DFT results

t-phase HfO₂ (space group P42/nmc) with 3.12 cation% Te, fully relaxed, single Hf₃₁TeO₆₄ SQS; PBEsol (remark: not checked against measurements; the tetragonal cell has distorted in this method); min(a_pc, b_pc, c_pc): 5.062 Å; intermediate-length cell edge in the pseudocubic setting: 5.102 Å; maximum pseudocubic lattice parameter: 5.164 Å
t-phase Hf₀.₅Zr₀.₅O₂ (space group P42/nmc) with 6.25 cation% Ge, epitaxially strained to the (111) plane of the polar phase at +3% biaxial strain, in its own lowest-energy orientation, single Hf₁₅Zr₁₅Ge₂O₆₄ SQS; r²SCAN (remark: not checked against measurements; the tetragonal cell is distorted, and is tetragonal only on average); min(a_pc, b_pc, c_pc): 5.090 Å; intermediate-length cell edge in the pseudocubic setting: 5.148 Å; maximum pseudocubic lattice parameter: 5.276 Å